Relaxed structures from a DFT study of these cases:
- an O vacancy with added H near the interface of monoclinic HfO2(001) on amorphous SiO2
- an O vacancy near the interface of monoclinic HfO2(001) on amorphous SiO2

They can include metastable forms and reference structures, such as a clean host or a free molecule. Learned potentials proposed many of the starting structures, and made any amorphous part.

A periodic cell (HHf50O177Si39, net moment 1 μB), relaxed in r2SCAN:
267
Lattice="11.4649 0 0 0.1224 11.5557 0 0 0 26.6217" pbc="T T T"
O 0.524 4.077 0.042
O 10.482 1.831 0.097
O 2.87 8.642 0.08
O 7.938 8.844 0.122
O 3.44 11.319 0.082
O 1.159 6.731 0.193
O 6.137 4.167 0.293
O 2.767 2.295 0.5
O 9.646 5.292 0.533
O 0.579 9.311 0.503
O 7.439 0.257 0.62
O 5.449 7.044 0.73
Hf 5.664 11.408 0.713
Hf 3.545 6.787 0.946
Hf 9.99 9.02 0.979
Hf 0.77 2.231 1.213
Hf 7.749 4.49 1.228
Hf 9.11 0.787 1.401
Hf 4.715 3.193 1.381
Hf 2.404 10.098 1.542
Hf 0.128 5.582 1.575
O 3.611 4.905 1.748
Hf 6.82 7.987 1.68
O 1.183 0.313 1.764
O 8.3 2.687 1.799
O 5.895 9.747 1.933
O 10.627 7.355 1.997
O 5.469 1.448 2.356
O 7.741 6.165 2.446
O 10.119 10.691 2.393
O 0.906 3.772 2.534
O 3.288 8.36 2.558
O 10.804 1.748 2.733
O 8.612 8.666 2.735
O 6.288 4.022 2.813
O 1.673 6.272 2.812
O 3.869 10.965 2.756
O 3.536 2.85 3.222
O 10.322 5.117 3.224
O 8.121 0.551 3.294
O 1.238 9.736 3.258
O 5.866 7.563 3.48
Hf 0.207 0.003 3.643
Hf 7.131 2.297 3.687
Hf 2.616 4.613 3.689
Hf 9.487 6.967 3.707
Hf 4.843 9.348 3.762
Hf 3.98 1.047 4.031
Hf 10.852 3.357 4.145
Hf 1.765 7.933 4.114
Hf 8.654 10.299 4.111
Hf 6.313 5.685 4.164
O 1.931 0.787 4.396
O 8.849 3.041 4.5
O 4.316 5.378 4.478
O 6.668 9.951 4.539
O 11.216 7.552 4.562
O 5.853 1.349 5.024
O 10.542 10.557 5.036
O 1.302 3.634 5.093
O 8.213 5.931 5.094
O 3.634 8.227 5.142
O 11.142 1.475 5.327
O 4.366 10.737 5.327
O 6.598 3.796 5.384
O 2.054 6.072 5.409
O 8.943 8.396 5.395
O 3.582 2.049 5.902
O 1.351 8.973 5.9
O 10.492 4.393 5.95
O 5.952 6.611 6.043
O 8.279 11.262 5.965
Hf 1.588 1.734 6.272
Hf 8.473 4.075 6.332
Hf 10.854 8.612 6.337
Hf 3.918 6.342 6.366
Hf 6.296 10.863 6.382
Hf 9.903 0.433 6.69
Hf 5.315 2.73 6.699
Hf 3.118 9.644 6.703
Hf 0.774 5.056 6.778
Hf 7.675 7.384 6.783
O 2.117 11.436 7.016
O 8.969 2.249 7.124
O 4.369 4.527 7.133
O 11.318 6.853 7.236
O 10.873 10.288 7.629
O 6.214 1.054 7.665
O 1.654 3.348 7.708
O 8.556 5.684 7.753
O 3.971 7.934 7.773
O 0.101 1.291 7.946
O 4.676 10.531 7.902
O 7.021 3.644 7.985
O 2.436 5.904 8.039
O 9.362 8.202 8.051
O 8.836 0.108 8.526
O 4.292 2.423 8.542
O 1.992 9.285 8.488
O 11.145 4.696 8.614
O 6.657 7.076 8.645
Hf 5.621 8.842 8.807
Hf 7.908 1.898 8.895
Hf 1.13 11.113 8.855
Hf 3.332 4.196 8.965
Hf 10.237 6.504 9.064
Hf 4.762 0.576 9.277
Hf 9.45 9.889 9.292
Hf 0.17 2.887 9.364
Hf 7.105 5.224 9.4
Hf 2.487 7.549 9.444
O 2.739 0.232 9.665
O 5.105 4.92 9.846
O 9.642 2.427 9.881
O 0.52 7.102 9.928
O 7.479 9.211 9.89
O 11.262 10.122 10.17
O 6.641 0.829 10.271
O 2.03 3.162 10.298
H 7.766 8.364 10.266
O 8.965 5.344 10.362
O 4.405 7.74 10.396
O 0.479 0.978 10.536
O 7.321 3.31 10.521
O 5.236 10.229 10.496
O 2.832 5.588 10.632
O 9.671 7.864 10.768
O 4.346 1.612 11.062
O 2.102 8.855 11.101
O 8.963 10.946 11.094
O 11.262 3.874 11.257
Hf 2.339 1.198 11.514
O 6.738 6.177 11.519
Hf 9.221 3.639 11.569
Hf 4.717 5.947 11.606
Hf 0.111 8.237 11.718
Hf 7.074 10.474 11.689
Hf 6.146 2.199 11.789
Hf 10.752 11.547 11.813
Hf 3.868 9.457 11.853
Hf 1.569 4.582 12.027
O 3.06 11.138 12.344
O 5.027 3.859 12.478
Hf 8.429 7.012 12.482
O 7.595 8.788 12.469
O 1.469 6.878 12.564
O 10.996 9.841 12.681
O 9.659 1.644 12.804
O 2.558 2.887 12.836
O 7.234 0.664 12.902
O 7.636 3.074 13.037
O 4.004 7.752 13.012
O 0.707 0.644 13.13
O 9.378 4.953 13.086
O 5.47 10.508 13.103
O 10.502 7.085 13.242
O 3.311 5.413 13.259
Si 4.014 3.108 13.534
O 4.795 1.6 13.607
Si 2.722 6.897 13.586
Si 8.274 1.713 13.656
O 0.503 4.778 13.67
Si 10.615 5.574 13.964
Si 5.027 0.054 14.252
O 1.588 9.814 14.259
O 8.069 6.893 14.434
Si 0.825 11.282 14.453
O 3.89 3.53 15.045
O 10.774 11.024 15.03
O 2.289 7.397 15.069
O 3.915 11.05 15.085
O 8.207 1.69 15.279
O 6.139 0.25 15.397
Si 1.598 8.793 15.535
O 10.403 5.359 15.56
O 8.945 9.119 15.565
O 1.502 0.405 15.714
Si 8.237 7.665 15.824
O 11.513 8.647 15.955
Si 10.342 9.787 16
Si 6.891 1.396 16.236
Si 2.887 11.125 16.313
O 5.998 2.751 16.422
Si 4.603 3.594 16.48
O 6.778 7.84 16.466
O 2.436 9.596 16.682
O 4.78 5.171 16.772
O 9.074 6.918 17.021
Si 10.282 5.849 17.096
O 3.53 2.974 17.506
O 10.235 10.362 17.49
O 3.401 0.324 17.578
O 0.201 6.548 17.56
O 7.206 0.8 17.705
O 4.57 7.723 17.678
Si 6.078 8.337 17.815
Si 4.223 6.152 17.94
O 6.313 9.925 17.861
O 2.65 5.973 18.157
O 10.029 4.7 18.254
Si 3.077 1.703 18.378
O 1.502 1.731 18.706
Si 7.032 11.099 18.716
Si 1.23 6.372 18.786
Si 10.068 10.604 19.065
O 6.649 7.742 19.226
O 5.024 5.665 19.256
O 8.47 10.698 19.368
O 10.743 0.393 19.455
O 1.358 7.742 19.614
O 3.983 1.746 19.698
Si 10.724 4.402 19.723
O 0.667 5.205 19.753
Si 0.388 1.486 19.864
O 10.76 9.393 19.896
O 5.948 11.394 19.874
O 11.025 2.853 20.019
Si 6.16 6.457 20.078
O 7.413 5.494 20.347
Si 0.74 8.936 20.483
O 1.824 10.152 20.451
Si 4.824 0.8 20.693
O 9.814 4.886 20.973
O 1.189 1.022 21.216
O 5.85 1.725 21.517
O 5.463 6.835 21.502
O 3.683 0.008 21.566
Si 8.341 5.034 21.588
Si 2.2 11.255 21.596
O 5.224 4.202 21.979
O 0.554 8.49 22.034
O 7.753 3.61 22.161
Si 6.251 3.013 22.381
Si 5.026 5.701 22.573
O 8.295 6.199 22.737
O 1.709 10.615 23.026
O 3.53 5.827 23.102
Si 0.738 9.334 23.402
O 6.058 2.488 23.91
O 5.987 5.816 23.871
O 10.76 9.805 23.939
Si 7.372 6.599 24.028
O 10.111 0.692 24.322
O 1.685 4.685 24.348
O 7.085 8.16 24.284
O 11.224 2.974 24.406
O 8.26 10.403 24.501
O 3.527 1.422 24.579
Si 3.197 5.171 24.557
O 1.325 8.4 24.584
O 10.68 5.488 24.751
Si 9.791 10.756 24.797
Si 4.799 2.429 24.902
O 4.116 3.882 24.927
Si 0.312 4.352 25.056
Si 11.079 1.6 25.197
Si 7.255 9.414 25.315
O 8.118 6.018 25.352
O 1.116 1.056 25.654
O 3.435 6.217 25.707
O 5.923 10.192 25.746
Si 9.674 6.21 25.785
Si 2.749 1.086 25.967
O 10.128 7.722 25.999
Si 1.369 8.215 26.184
O 5.206 1.828 26.372
O 9.964 10.761 26.415

A periodic cell (HHf50O177Si39, net moment 1 μB), relaxed in r2SCAN:
267
Lattice="11.4649 0 0 0.1224 11.5557 0 0 0 26.6217" pbc="T T T"
O 0.52 4.076 0.045
O 10.472 1.832 0.099
O 2.866 8.641 0.079
O 7.931 8.834 0.119
O 3.427 11.316 0.064
O 1.158 6.729 0.193
O 6.146 4.165 0.298
O 2.765 2.293 0.503
O 9.636 5.295 0.528
O 0.573 9.307 0.503
O 7.425 0.24 0.645
O 5.458 7.02 0.74
Hf 5.645 11.393 0.715
Hf 3.549 6.789 0.941
Hf 9.985 9.015 0.975
Hf 0.765 2.229 1.212
Hf 7.752 4.487 1.241
Hf 9.104 0.779 1.402
Hf 4.714 3.199 1.38
Hf 2.398 10.099 1.537
Hf 0.131 5.58 1.577
O 3.607 4.911 1.743
Hf 6.819 7.984 1.687
O 1.173 0.309 1.758
O 8.293 2.68 1.807
O 5.868 9.721 1.912
O 10.624 7.349 1.998
O 5.473 1.457 2.367
O 10.12 10.686 2.398
O 0.907 3.769 2.535
O 7.746 6.158 2.47
O 3.287 8.358 2.559
O 10.801 1.746 2.732
O 8.613 8.661 2.732
O 3.877 10.978 2.715
O 6.287 4.024 2.82
O 1.668 6.273 2.818
O 3.535 2.865 3.213
O 10.325 5.111 3.231
O 8.137 0.554 3.304
O 1.247 9.742 3.265
O 5.874 7.565 3.497
Hf 0.202 0.001 3.644
Hf 7.13 2.288 3.683
Hf 2.613 4.618 3.692
Hf 9.495 6.963 3.704
Hf 4.827 9.344 3.765
Hf 3.966 1.049 4.006
Hf 10.859 3.343 4.147
Hf 1.774 7.939 4.123
Hf 8.664 10.291 4.109
Hf 6.312 5.684 4.171
O 1.921 0.811 4.378
O 8.848 3.036 4.495
O 4.323 5.376 4.483
O 6.655 10.009 4.463
O 11.223 7.561 4.558
O 5.87 1.291 5.044
O 10.556 10.532 5.043
O 1.3 3.631 5.093
O 8.223 5.91 5.124
O 3.642 8.204 5.148
O 11.139 1.456 5.331
O 4.273 10.81 5.274
O 6.592 3.769 5.384
O 2.056 6.063 5.413
O 8.933 8.369 5.388
O 3.592 2.062 5.886
O 1.383 8.959 5.925
O 10.492 4.365 5.963
O 8.279 11.214 5.969
O 5.965 6.624 6.056
Hf 1.594 1.72 6.272
Hf 8.479 4.021 6.335
Hf 10.871 8.615 6.335
Hf 6.216 10.951 6.25
Hf 3.92 6.346 6.372
Hf 9.898 0.39 6.703
Hf 5.309 2.737 6.714
Hf 3.175 9.64 6.716
Hf 0.771 5.048 6.778
Hf 7.743 7.275 6.779
O 2.175 11.442 7.037
O 8.954 2.206 7.113
O 4.378 4.533 7.147
H 6.775 9.092 7.143
O 11.308 6.844 7.23
O 10.891 10.257 7.645
O 6.196 1.05 7.668
O 1.651 3.344 7.703
O 8.58 5.638 7.758
O 4.027 7.925 7.778
O 0.108 1.274 7.937
O 4.857 10.473 7.94
O 7.024 3.624 7.994
O 2.438 5.91 8.04
O 9.336 8.182 8.026
O 8.852 0.081 8.535
O 4.262 2.421 8.538
O 2.038 9.286 8.498
O 11.153 4.697 8.624
O 6.687 7.052 8.652
Hf 7.906 1.856 8.894
Hf 1.109 11.095 8.856
Hf 3.318 4.201 8.97
Hf 5.634 8.769 8.984
Hf 10.24 6.505 9.068
Hf 4.723 0.59 9.276
Hf 9.389 9.82 9.346
Hf 0.163 2.876 9.36
Hf 7.095 5.196 9.434
Hf 2.492 7.549 9.446
O 2.725 0.227 9.663
O 7.379 9.543 9.669
O 9.635 2.435 9.856
O 5.096 4.888 9.857
O 0.533 7.095 9.915
O 11.273 10.11 10.197
O 6.602 0.818 10.257
O 2.024 3.162 10.298
O 8.961 5.373 10.396
O 4.444 7.722 10.396
O 0.469 0.976 10.53
O 7.327 3.284 10.53
O 5.131 10.213 10.523
O 2.836 5.588 10.644
O 9.693 7.907 10.722
O 4.328 1.607 11.064
O 2.119 8.828 11.111
O 8.972 10.922 11.134
O 11.254 3.852 11.257
Hf 2.321 1.193 11.514
O 6.714 6.095 11.51
Hf 9.218 3.611 11.584
Hf 4.708 5.891 11.644
Hf 7.059 10.448 11.588
Hf 0.119 8.242 11.708
Hf 6.137 2.179 11.795
Hf 10.758 11.519 11.816
Hf 3.854 9.457 11.919
Hf 1.554 4.572 12.031
O 7.506 8.728 12.326
Hf 8.417 7.01 12.362
O 3.04 11.141 12.365
O 5.008 3.837 12.494
O 1.463 6.864 12.57
O 11.007 9.824 12.708
O 9.643 1.639 12.784
O 2.54 2.868 12.838
O 7.217 0.648 12.875
O 7.613 3.055 13.047
O 4.009 7.69 13.007
O 0.701 0.647 13.127
O 9.353 4.924 13.087
O 5.472 10.484 13.09
O 10.486 7.058 13.164
O 3.282 5.373 13.283
Si 3.994 3.074 13.544
O 4.781 1.571 13.606
Si 8.257 1.687 13.643
Si 2.712 6.867 13.595
O 0.477 4.765 13.658
Si 10.589 5.572 13.936
Si 5.038 0.023 14.244
O 8.075 6.931 14.343
O 1.603 9.813 14.256
Si 0.841 11.286 14.45
O 10.796 11.038 15.042
O 3.869 3.484 15.057
O 2.289 7.394 15.072
O 3.94 10.993 15.088
O 8.209 1.662 15.268
O 6.144 0.232 15.39
O 10.405 5.387 15.538
Si 1.592 8.789 15.53
O 8.941 9.139 15.513
O 1.541 0.414 15.692
Si 8.224 7.681 15.746
O 11.501 8.64 15.922
Si 10.336 9.786 15.979
Si 6.893 1.378 16.231
Si 2.903 11.11 16.306
O 6 2.735 16.415
O 6.763 7.859 16.395
Si 4.603 3.574 16.48
O 4.772 5.156 16.749
O 2.414 9.594 16.688
O 9.044 6.935 16.963
Si 10.257 5.876 17.07
O 3.539 2.969 17.524
O 10.216 10.332 17.479
O 3.421 0.316 17.566
O 0.163 6.584 17.563
O 4.569 7.708 17.639
O 7.202 0.782 17.701
Si 6.08 8.316 17.769
Si 4.203 6.144 17.908
O 6.312 9.905 17.857
O 2.624 5.983 18.107
O 10.005 4.716 18.22
Si 3.08 1.686 18.374
O 1.501 1.701 18.686
Si 7.026 11.08 18.712
Si 1.213 6.374 18.767
Si 10.06 10.582 19.054
O 4.985 5.653 19.235
O 6.653 7.694 19.17
O 10.738 0.371 19.439
O 8.463 10.681 19.366
O 1.361 7.724 19.625
O 3.973 1.728 19.701
Si 10.708 4.394 19.682
O 0.656 5.189 19.716
Si 0.379 1.472 19.838
O 10.756 9.373 19.885
O 5.941 11.379 19.87
O 11.011 2.841 19.963
Si 6.142 6.431 20.043
O 7.387 5.457 20.319
O 1.814 10.144 20.447
Si 0.734 8.924 20.481
Si 4.819 0.783 20.694
O 9.799 4.869 20.938
O 1.177 1.019 21.198
O 5.843 1.708 21.52
O 5.457 6.82 21.471
Si 8.328 5.019 21.559
Si 2.187 11.252 21.587
O 3.795 11.551 21.566
O 5.218 4.19 21.974
O 0.542 8.488 22.035
O 7.748 3.598 22.151
Si 6.247 3.002 22.376
Si 5.024 5.695 22.556
O 8.287 6.197 22.698
O 1.693 10.619 23.02
O 3.531 5.819 23.097
Si 0.728 9.335 23.401
O 5.989 5.823 23.849
O 6.058 2.483 23.908
O 10.752 9.803 23.944
Si 7.378 6.601 23.999
O 10.105 0.693 24.324
O 7.091 8.161 24.27
O 11.21 2.982 24.407
O 1.698 4.665 24.355
O 8.253 10.407 24.506
O 3.523 1.436 24.577
Si 3.207 5.17 24.556
O 1.32 8.403 24.583
O 10.698 5.5 24.752
Si 9.784 10.757 24.8
Si 4.803 2.43 24.905
O 4.134 3.891 24.941
Si 0.317 4.352 25.057
Si 11.068 1.607 25.198
O 8.13 6.016 25.316
Si 7.251 9.408 25.312
O 1.109 1.07 25.653
O 3.435 6.227 25.699
O 5.918 10.187 25.744
Si 9.675 6.21 25.777
Si 2.743 1.092 25.961
O 10.126 7.722 26
Si 1.365 8.212 26.183
O 5.205 1.825 26.375
O 9.956 10.761 26.419

A periodic cell (HHf50O177Si39, charge -1), relaxed in r2SCAN:
267
Lattice="11.4649 0 0 0.1224 11.5557 0 0 0 26.6217" pbc="T T T"
O 0.526 4.083 0.043
O 10.49 1.836 0.094
O 2.87 8.643 0.086
O 7.936 8.84 0.121
O 3.447 11.322 0.074
O 1.153 6.735 0.177
O 6.148 4.172 0.294
O 2.767 2.3 0.491
O 9.647 5.303 0.526
O 0.58 9.32 0.503
O 7.44 0.259 0.622
Hf 5.663 11.41 0.734
O 5.441 7.038 0.767
Hf 3.533 6.789 0.973
Hf 9.992 9.03 0.98
Hf 0.774 2.236 1.218
Hf 7.755 4.5 1.236
Hf 9.11 0.798 1.402
Hf 4.726 3.196 1.386
Hf 0.134 5.589 1.576
Hf 2.418 10.105 1.551
O 3.611 4.896 1.737
Hf 6.824 7.989 1.698
O 1.193 0.322 1.758
O 8.313 2.701 1.793
O 5.905 9.748 1.936
O 10.632 7.36 1.983
O 5.48 1.452 2.35
O 10.124 10.703 2.378
O 0.911 3.779 2.533
O 7.752 6.17 2.456
O 3.305 8.371 2.563
O 10.81 1.757 2.731
O 8.624 8.675 2.729
O 3.89 10.976 2.742
O 6.293 4.028 2.818
O 1.7 6.283 2.783
O 3.544 2.855 3.219
O 10.335 5.127 3.222
O 8.137 0.575 3.289
O 1.247 9.747 3.252
O 5.895 7.576 3.511
Hf 0.214 0.014 3.646
Hf 7.14 2.312 3.699
Hf 2.613 4.61 3.686
Hf 9.502 6.979 3.704
Hf 4.867 9.362 3.792
Hf 3.991 1.047 4.04
Hf 1.779 7.946 4.113
Hf 8.661 10.319 4.11
Hf 10.855 3.361 4.157
Hf 6.318 5.688 4.188
O 1.937 0.795 4.388
O 8.85 3.066 4.505
O 4.317 5.382 4.463
O 11.228 7.566 4.543
O 6.688 9.983 4.522
O 5.855 1.389 5.014
O 10.558 10.563 5.017
O 1.3 3.638 5.092
O 8.228 5.964 5.109
O 3.652 8.209 5.142
O 11.147 1.483 5.324
O 4.369 10.767 5.316
O 6.614 3.821 5.401
O 2.04 6.069 5.383
O 8.96 8.42 5.38
O 3.582 2.057 5.904
O 1.378 8.955 5.897
O 10.487 4.409 5.952
O 8.296 11.269 5.958
O 5.956 6.587 6.069
Hf 1.594 1.713 6.284
Hf 3.891 6.352 6.343
Hf 10.887 8.62 6.342
Hf 8.477 4.087 6.359
Hf 6.319 10.847 6.426
Hf 9.915 0.425 6.698
Hf 5.315 2.739 6.701
Hf 7.708 7.439 6.737
Hf 3.173 9.634 6.717
Hf 0.775 5.055 6.784
O 2.101 11.414 7.001
O 8.977 2.259 7.118
O 4.379 4.55 7.132
O 11.316 6.85 7.232
O 10.867 10.272 7.598
O 6.214 1.082 7.653
O 1.657 3.346 7.704
O 8.502 5.709 7.801
O 4.03 7.89 7.812
O 0.106 1.285 7.941
O 4.614 10.577 7.915
O 7.034 3.634 8.007
O 2.427 5.907 8.019
O 9.336 8.155 8.053
H 5.631 6.723 8.309
O 8.875 0.131 8.535
O 4.295 2.447 8.537
O 2.003 9.264 8.472
O 11.138 4.686 8.61
O 6.501 7.024 8.623
Hf 5.732 9.035 8.836
Hf 7.919 1.874 8.896
Hf 1.096 11.074 8.851
Hf 3.332 4.2 8.956
Hf 10.253 6.507 9.082
Hf 4.769 0.586 9.275
Hf 9.252 9.841 9.307
Hf 0.17 2.874 9.362
Hf 2.524 7.558 9.444
Hf 7.168 5.125 9.476
O 2.714 0.239 9.653
O 5.128 4.95 9.824
O 9.646 2.436 9.884
O 0.55 7.087 9.912
O 7.426 9.22 9.968
O 11.184 10.105 10.137
O 6.647 0.853 10.267
O 2.031 3.166 10.289
O 9.006 5.319 10.392
O 4.411 7.753 10.447
O 0.467 0.967 10.519
O 7.336 3.31 10.548
O 5.176 10.291 10.507
O 2.854 5.578 10.617
O 9.711 7.822 10.784
O 4.336 1.622 11.061
O 2.09 8.887 11.079
O 8.933 10.95 11.117
O 11.283 3.843 11.276
Hf 2.329 1.196 11.489
O 6.756 6.158 11.516
Hf 9.252 3.6 11.614
Hf 4.73 5.973 11.594
Hf 0.114 8.239 11.691
Hf 7.084 10.377 11.677
Hf 6.143 2.16 11.8
Hf 10.74 11.513 11.77
Hf 3.845 9.473 11.862
Hf 1.584 4.584 12.019
Hf 8.445 7.036 12.437
O 3.051 11.16 12.366
O 5.035 3.845 12.469
O 1.486 6.88 12.532
O 7.664 8.8 12.614
O 11.009 9.835 12.678
O 9.65 1.625 12.794
O 2.558 2.885 12.83
O 7.216 0.635 12.91
O 3.994 7.782 13.043
O 0.68 0.636 13.112
O 7.635 3.05 13.053
O 9.407 4.932 13.1
O 5.459 10.472 13.103
O 3.329 5.424 13.246
O 10.52 7.087 13.243
Si 4.02 3.094 13.515
O 4.795 1.582 13.606
Si 8.264 1.676 13.65
Si 2.722 6.9 13.576
O 0.531 4.796 13.67
Si 10.634 5.583 13.962
Si 5.026 0.028 14.238
O 1.578 9.796 14.248
O 8.1 6.84 14.423
Si 0.804 11.264 14.423
O 3.902 3.524 15.028
O 10.759 11.005 15.022
O 2.261 7.374 15.064
O 3.909 11.035 15.078
O 8.207 1.654 15.278
O 6.123 0.225 15.403
Si 1.581 8.775 15.521
O 10.444 5.364 15.566
O 8.931 9.098 15.574
O 1.484 0.385 15.69
Si 8.234 7.631 15.797
O 11.499 8.632 15.951
Si 10.328 9.771 15.989
Si 6.887 1.37 16.228
Si 2.868 11.107 16.289
O 5.998 2.728 16.424
O 6.771 7.813 16.443
Si 4.605 3.574 16.464
O 2.421 9.578 16.67
O 4.781 5.148 16.776
O 9.058 6.896 17.019
Si 10.282 5.849 17.094
O 3.522 2.954 17.484
O 10.231 10.354 17.482
O 3.374 0.302 17.565
O 0.181 6.568 17.592
O 7.206 0.779 17.701
O 4.569 7.703 17.67
Si 6.08 8.312 17.794
Si 4.216 6.135 17.933
O 6.319 9.9 17.859
O 2.64 5.961 18.145
O 10.036 4.69 18.248
Si 3.068 1.685 18.356
O 1.495 1.728 18.698
Si 7.035 11.077 18.709
Si 1.229 6.367 18.794
Si 10.071 10.589 19.055
O 6.649 7.716 19.208
O 5.004 5.653 19.259
O 8.473 10.68 19.368
O 10.742 0.38 19.454
O 1.38 7.726 19.637
O 3.981 1.727 19.673
Si 10.724 4.394 19.718
O 0.67 5.192 19.758
Si 0.385 1.478 19.856
O 10.772 9.379 19.882
O 5.952 11.379 19.87
O 11.018 2.842 20.017
Si 6.151 6.443 20.069
O 7.402 5.476 20.338
O 1.83 10.15 20.447
Si 0.749 8.931 20.483
Si 4.827 0.795 20.676
O 9.808 4.88 20.965
O 1.192 1.02 21.207
O 5.848 1.733 21.493
O 5.463 6.832 21.495
O 3.688 0.009 21.559
Si 8.335 5.032 21.581
Si 2.204 11.255 21.589
O 5.217 4.204 21.98
O 0.556 8.496 22.036
O 7.748 3.61 22.16
Si 6.245 3.013 22.374
Si 5.027 5.705 22.575
O 8.293 6.208 22.718
O 1.715 10.621 23.02
O 3.535 5.841 23.112
Si 0.739 9.344 23.403
O 6.053 2.476 23.897
O 5.997 5.82 23.864
O 10.76 9.819 23.927
Si 7.379 6.609 24.019
O 10.109 0.702 24.318
O 7.084 8.168 24.279
O 11.233 2.98 24.405
O 1.695 4.689 24.353
O 8.259 10.405 24.498
O 3.527 1.43 24.576
Si 3.206 5.182 24.57
O 1.329 8.416 24.585
O 10.689 5.495 24.747
Si 9.789 10.764 24.794
Si 4.801 2.43 24.903
O 4.13 3.89 24.917
Si 0.319 4.358 25.059
Si 11.084 1.604 25.196
O 8.131 6.025 25.333
Si 7.254 9.419 25.321
O 1.119 1.05 25.64
O 3.444 6.222 25.721
Si 9.682 6.222 25.78
O 5.924 10.198 25.75
Si 2.751 1.088 25.965
O 10.13 7.736 25.985
Si 1.37 8.224 26.188
O 5.211 1.834 26.369
O 9.966 10.765 26.406
